DFT results

We ran transition-state theory on r2SCAN-D4//PBE0-D3(BJ) on the gas-phase reaction SiH3(StBu) → SiH3(SH) + Me2C=CH2 (remark: not checked against measurements) and found that its log10 of the high-pressure rate constant in s⁻¹ (200 °C) is -7.0, its log10 of the high-pressure rate constant in s⁻¹ (300 °C) is -3.3 and its log10 of the high-pressure rate constant in s⁻¹ (400 °C) is -0.7.
When the gas-phase reaction TeH(NiPr2) → Te + HNiPr2 is calculated with transition-state theory on CCSD(T)//PBE0-D3(BJ) (remark: not checked against measurements; the products need a change of spin), the log10 of the high-pressure rate constant in s⁻¹ (200 °C) is -1.3, the log10 of the high-pressure rate constant in s⁻¹ (300 °C) is 1.2 and the log10 of the high-pressure rate constant in s⁻¹ (400 °C) is 3.0.
We ran transition-state theory on ωB97M-V//PBE0-D3(BJ) on the gas-phase reaction AlH2(nPr) → AlH3 + propene (remark: not checked against measurements; the saddle lies below the separated products) and found that its log10 of the high-pressure rate constant in s⁻¹ (200 °C) is 0.5, its log10 of the high-pressure rate constant in s⁻¹ (300 °C) is 2.6 and its log10 of the high-pressure rate constant in s⁻¹ (400 °C) is 4.1.
When the gas-phase reaction Cu(OEt) → Cu(OH) + C2H4 is calculated with transition-state theory on ωB97M(2)//PBE0-D3(BJ) (remark: not checked against measurements), the log10 of the high-pressure rate constant in s⁻¹ (200 °C) is -12.5, the log10 of the high-pressure rate constant in s⁻¹ (300 °C) is -8.0 and the log10 of the high-pressure rate constant in s⁻¹ (400 °C) is -4.8.
We ran transition-state theory on ωB97M-V//PBE0-D3(BJ) on the gas-phase reaction SiCl3(StBu) → SiCl3(SH) + Me2C=CH2 (remark: not checked against measurements) and found that its log10 of the high-pressure rate constant in s⁻¹ (200 °C) is -5.7, its log10 of the high-pressure rate constant in s⁻¹ (300 °C) is -2.2 and its log10 of the high-pressure rate constant in s⁻¹ (400 °C) is 0.2.
We ran transition-state theory on ωB97M(2)//PBE0-D3(BJ) on the gas-phase reaction BMe2(NiPr2) → BHMe2 + iPrN=CMe2 (remark: not checked against measurements) and found that its log10 of the high-pressure rate constant in s⁻¹ (200 °C) is -9.6, its log10 of the high-pressure rate constant in s⁻¹ (300 °C) is -5.5 and its log10 of the high-pressure rate constant in s⁻¹ (400 °C) is -2.7.
When the gas-phase reaction In(OtBu)3 → In(OH)(OtBu)2 + Me2C=CH2 is calculated with transition-state theory on PBE0-D3(BJ) (remark: not checked against measurements), the log10 of the high-pressure rate constant in s⁻¹ (200 °C) is -11.8, the log10 of the high-pressure rate constant in s⁻¹ (300 °C) is -7.1 and the log10 of the high-pressure rate constant in s⁻¹ (400 °C) is -3.8.
When the gas-phase reaction BiH2(OEt) → BiH2(OH) + C2H4 is calculated with transition-state theory on r2SCAN-D4//PBE0-D3(BJ) (remark: not checked against measurements), the log10 of the high-pressure rate constant in s⁻¹ (200 °C) is -11.3, the log10 of the high-pressure rate constant in s⁻¹ (300 °C) is -6.9 and the log10 of the high-pressure rate constant in s⁻¹ (400 °C) is -3.8.
We ran transition-state theory on CCSD(T)//PBE0-D3(BJ) on the gas-phase reaction SnCl3(NEt2) → SnHCl3 + EtN=CHMe (remark: not checked against measurements) and found that its log10 of the high-pressure rate constant in s⁻¹ (200 °C) is -12.3, its log10 of the high-pressure rate constant in s⁻¹ (300 °C) is -7.8 and its log10 of the high-pressure rate constant in s⁻¹ (400 °C) is -4.6.
We ran transition-state theory on ωB97M(2)//PBE0-D3(BJ) on the gas-phase reaction ZnMe(vinyl) → ZnHMe + C2H2 (remark: not checked against measurements) and found that its log10 of the high-pressure rate constant in s⁻¹ (200 °C) is -13.4, its log10 of the high-pressure rate constant in s⁻¹ (300 °C) is -8.7 and its log10 of the high-pressure rate constant in s⁻¹ (400 °C) is -5.3.
We ran transition-state theory on r2SCAN-D4//PBE0-D3(BJ) on the gas-phase reaction B(tBu)Cl2 → BHCl2 + Me2C=CH2 (remark: not checked against measurements) and found that its log10 of the high-pressure rate constant in s⁻¹ (200 °C) is -5.6, its log10 of the high-pressure rate constant in s⁻¹ (300 °C) is -2.4 and its log10 of the high-pressure rate constant in s⁻¹ (400 °C) is -0.2.
When the gas-phase reaction ZrCl3(NHMe) → ZrHCl3 + HN=CH2 is calculated with transition-state theory on ωB97M-V//PBE0-D3(BJ) (remark: not checked against measurements; the saddle lies below the separated products), the log10 of the high-pressure rate constant in s⁻¹ (200 °C) is -8.1, the log10 of the high-pressure rate constant in s⁻¹ (300 °C) is -3.9 and the log10 of the high-pressure rate constant in s⁻¹ (400 °C) is -1.3.
When the gas-phase reaction Ag(OEt) → Ag(OH) + C2H4 is calculated with transition-state theory on CCSD(T)//ωB97M-V (remark: not checked against measurements), the log10 of the high-pressure rate constant in s⁻¹ (200 °C) is -9.0, the log10 of the high-pressure rate constant in s⁻¹ (300 °C) is -5.1 and the log10 of the high-pressure rate constant in s⁻¹ (400 °C) is -2.4.
We ran transition-state theory on r2SCAN-D4//ωB97M-V on the gas-phase reaction Ta(O)Et3 → Ta(O)HEt2 + C2H4 (remark: not checked against measurements; the saddle lies below the separated products) and found that its log10 of the high-pressure rate constant in s⁻¹ (200 °C) is -2.4, its log10 of the high-pressure rate constant in s⁻¹ (300 °C) is 0.0 and its log10 of the high-pressure rate constant in s⁻¹ (400 °C) is 1.8.
We ran transition-state theory on ωB97M-V//PBE0-D3(BJ) on the gas-phase reaction AlH2(NEtMe) → AlH3 + MeN=CHMe (remark: not checked against measurements; the saddle lies below the separated products) and found that its log10 of the high-pressure rate constant in s⁻¹ (200 °C) is -3.0, its log10 of the high-pressure rate constant in s⁻¹ (300 °C) is -0.2 and its log10 of the high-pressure rate constant in s⁻¹ (400 °C) is 1.8.
When the gas-phase reaction Zr(MeCp)(NMe2)3 → Zr(MeCp)H(NMe2)2 + MeN=CH2 is calculated with transition-state theory on CCSD(T)//PBE0-D3(BJ) (remark: not checked against measurements; the saddle lies below the separated products), the log10 of the high-pressure rate constant in s⁻¹ (200 °C) is -7.5, the log10 of the high-pressure rate constant in s⁻¹ (300 °C) is -4.0 and the log10 of the high-pressure rate constant in s⁻¹ (400 °C) is -1.5.